DFT results

| crystal | space group | method | result |
|---|---|---|---|
| Li2C5O5·2H2O | C2/c, monoclinic | r²SCAN+rVV10 | principal EFG component Vzz at the Li site 0.047 ×10²¹ V/m²; electric field gradient asymmetry η at the lithium nucleus 0.62; absolute value of the nuclear quadrupole coupling constant of lithium 0.045 MHz; frequency of the uppermost Li NQR line 0.024 MHz |
| SrAs2 | Pnma, orthorhombic | r²SCAN+rVV10 | principal EFG component Vzz at the Sr site -1.73 ×10²¹ V/m²; electric field gradient asymmetry η at the strontium nucleus 0.76; absolute value of the nuclear quadrupole coupling constant of strontium 12.8 MHz; frequency of the uppermost Sr NQR line 2.03 MHz |
| Ba2Au4Sn3Bi | P-4m2, tetragonal | r2SCAN | principal EFG component Vzz at the Ba site 2.26 ×10²¹ V/m²; electric field gradient asymmetry η at the barium nucleus 0.68; absolute value of the nuclear quadrupole coupling constant of barium 12.9 MHz; frequency of the uppermost Ba NQR line 6.93 MHz; principal EFG component Vzz at the Bi site -38.6 ×10²¹ V/m²; electric field gradient asymmetry η at the bismuth nucleus 0.00 |
| ZrPdGa5 | P4/mmm, tetragonal | r2SCAN | principal EFG component Vzz at the Zr site -4.43 ×10²¹ V/m²; electric field gradient asymmetry η at the zirconium nucleus 0.00; absolute value of the nuclear quadrupole coupling constant of zirconium 18.8 MHz; frequency of the uppermost Zr NQR line 5.65 MHz; principal EFG component Vzz at the Pd site -0.26 ×10²¹ V/m²; electric field gradient asymmetry η at the palladium nucleus 0.00 |
| SrZrSb | P4/nmm, tetragonal | r²SCAN+rVV10 | principal EFG component Vzz at the Sr site -2.70 ×10²¹ V/m²; electric field gradient asymmetry η at the strontium nucleus 0.00; absolute value of the nuclear quadrupole coupling constant of strontium 19.9 MHz; frequency of the uppermost Sr NQR line 3.32 MHz; principal EFG component Vzz at the Zr site 3.12 ×10²¹ V/m²; electric field gradient asymmetry η at the zirconium nucleus 0.03 |
| RbLuZnS3 | Cmcm | r²SCAN+rVV10 | principal EFG component Vzz at the Rb site 2.62 ×10²¹ V/m²; electric field gradient asymmetry η at the rubidium nucleus 0.26; absolute value of the nuclear quadrupole coupling constant of rubidium 8.46 MHz; frequency of the uppermost Rb NQR line 4.28 MHz; principal EFG component Vzz at the Lu site 9.72 ×10²¹ V/m²; electric field gradient asymmetry η at the lutetium nucleus 0.32 |
| Ti4InPN2 | P-6m2, hexagonal | r2SCAN | principal EFG component Vzz at the N site -0.01 ×10²¹ V/m² |
| Pd2CuAu | R-3m, rhombohedral | r2SCAN | principal EFG component Vzz at the Pd site -0.74 ×10²¹ V/m²; electric field gradient asymmetry η at the palladium nucleus 0.00; absolute value of the nuclear quadrupole coupling constant of palladium 11.9 MHz; frequency of the uppermost Pd NQR line 3.56 MHz; principal EFG component Vzz at the Cu site -1.70 ×10²¹ V/m²; electric field gradient asymmetry η at the copper nucleus 0.00 |
| Hf5ZrIn6 | Immm, orthorhombic | r2SCAN | principal EFG component Vzz at the Zr site 5.48 ×10²¹ V/m²; electric field gradient asymmetry η at the zirconium nucleus 0.00; absolute value of the nuclear quadrupole coupling constant of zirconium 23.3 MHz; frequency of the uppermost Zr NQR line 6.99 MHz |
| MnRhGeO6 | P42nm, tetragonal | r²SCAN+U | principal EFG component Vzz at the Mn site 1.48 ×10²¹ V/m²; electric field gradient asymmetry η at the manganese nucleus 0.60; absolute value of the nuclear quadrupole coupling constant of manganese 11.8 MHz; frequency of the uppermost Mn NQR line 3.34 MHz; principal EFG component Vzz at the Rh site -13.9 ×10²¹ V/m²; electric field gradient asymmetry η at the rhodium nucleus 0.17 |
| Sr6Ge2NS | P21/c, monoclinic | r²SCAN+rVV10 | principal EFG component Vzz at the Ge site -4.73 ×10²¹ V/m²; electric field gradient asymmetry η at the germanium nucleus 0.92; absolute value of the nuclear quadrupole coupling constant of germanium 22.4 MHz; frequency of the uppermost Ge NQR line 3.47 MHz; principal EFG component Vzz at the N site 0.51 ×10²¹ V/m²; electric field gradient asymmetry η at the nitrogen nucleus 0.83 |
| Sc6Ga2CO | Fm-3m | r2SCAN | principal EFG component Vzz at the O site 0.00 ×10²¹ V/m² |
| ScPd6Al | P4/mmm | r2SCAN | principal EFG component Vzz at the Sc site -0.05 ×10²¹ V/m²; electric field gradient asymmetry η at the scandium nucleus 0.00; absolute value of the nuclear quadrupole coupling constant of scandium 0.292 MHz; frequency of the uppermost Sc NQR line 0.063 MHz; principal EFG component Vzz at the Al site -0.30 ×10²¹ V/m²; electric field gradient asymmetry η at the aluminum nucleus 0.00 |
| RbPbPSe4 | P21/m | r²SCAN+rVV10 | principal EFG component Vzz at the P site 0.60 ×10²¹ V/m²; electric field gradient asymmetry η at the phosphorus nucleus 0.23 |
| ZrCuGa | P63/mmc | r2SCAN | principal EFG component Vzz at the Zr site -3.21 ×10²¹ V/m²; electric field gradient asymmetry η at the zirconium nucleus 0.00; absolute value of the nuclear quadrupole coupling constant of zirconium 13.6 MHz; frequency of the uppermost Zr NQR line 4.09 MHz; principal EFG component Vzz at the Cu site -6.37 ×10²¹ V/m²; electric field gradient asymmetry η at the copper nucleus 0.00 |
| CaPd2GeSi | P4/nmm, tetragonal | r2SCAN | principal EFG component Vzz at the Ca site 1.14 ×10²¹ V/m²; electric field gradient asymmetry η at the calcium nucleus 0.00; absolute value of the nuclear quadrupole coupling constant of calcium 1.12 MHz; frequency of the uppermost Ca NQR line 0.241 MHz; principal EFG component Vzz at the Ge site -9.99 ×10²¹ V/m²; electric field gradient asymmetry η at the germanium nucleus 0.00 |
| silicon monotelluride | C2, monoclinic | r²SCAN+rVV10 | principal EFG component Vzz at the Si site -3.68 ×10²¹ V/m²; electric field gradient asymmetry η at the silicon nucleus 0.27; principal EFG component Vzz at the Te site -57.7 ×10²¹ V/m²; electric field gradient asymmetry η at the tellurium nucleus 0.05 |
| WMo2 | P-3m1 | r2SCAN | principal EFG component Vzz at the W site -1.98 ×10²¹ V/m²; electric field gradient asymmetry η at the tungsten nucleus 0.00; principal EFG component Vzz at the Mo site 0.44 ×10²¹ V/m²; electric field gradient asymmetry η at the molybdenum nucleus 0.00; absolute value of the nuclear quadrupole coupling constant of molybdenum 0.235 MHz; frequency of the uppermost Mo NQR line 0.071 MHz |
| CuCoHfS4 | Imma, orthorhombic | r2SCAN | principal EFG component Vzz at the Cu site 3.01 ×10²¹ V/m²; electric field gradient asymmetry η at the copper nucleus 0.97; absolute value of the nuclear quadrupole coupling constant of copper 16.0 MHz; frequency of the uppermost Cu NQR line 9.16 MHz; principal EFG component Vzz at the Co site -1.13 ×10²¹ V/m²; electric field gradient asymmetry η at the cobalt nucleus 0.03 |
| Ca5InAl5 | P-6m2, hexagonal | r2SCAN | principal EFG component Vzz at the In site 7.95 ×10²¹ V/m²; electric field gradient asymmetry η at the indium nucleus 0.00; absolute value of the nuclear quadrupole coupling constant of indium 148 MHz; frequency of the uppermost In NQR line 24.7 MHz |
| SrZnSb | C2/m, monoclinic | r²SCAN+rVV10 | principal EFG component Vzz at the Sr site 1.94 ×10²¹ V/m²; electric field gradient asymmetry η at the strontium nucleus 0.84; absolute value of the nuclear quadrupole coupling constant of strontium 14.3 MHz; frequency of the uppermost Sr NQR line 2.25 MHz; principal EFG component Vzz at the Zn site 4.81 ×10²¹ V/m²; electric field gradient asymmetry η at the zinc nucleus 0.73 |
| LaAgCd | P-6m2, hexagonal | r2SCAN | principal EFG component Vzz at the Cd site 13.7 ×10²¹ V/m²; electric field gradient asymmetry η at the cadmium nucleus 0.00 |
| Zr3TiN | Pm-3m | r2SCAN | principal EFG component Vzz at the Zr site -13.4 ×10²¹ V/m²; electric field gradient asymmetry η at the zirconium nucleus 0.00; absolute value of the nuclear quadrupole coupling constant of zirconium 57.1 MHz; frequency of the uppermost Zr NQR line 17.1 MHz; principal EFG component Vzz at the Ti site 0.00 ×10²¹ V/m²; principal EFG component Vzz at the N site 0.00 ×10²¹ V/m² |
| diniobium nitride | Pnnm, orthorhombic | r2SCAN | principal EFG component Vzz at the Nb site -3.02 ×10²¹ V/m²; electric field gradient asymmetry η at the niobium nucleus 0.12; absolute value of the nuclear quadrupole coupling constant of niobium 23.4 MHz; frequency of the uppermost Nb NQR line 3.89 MHz; principal EFG component Vzz at the N site 0.12 ×10²¹ V/m²; electric field gradient asymmetry η at the nitrogen nucleus 0.13 |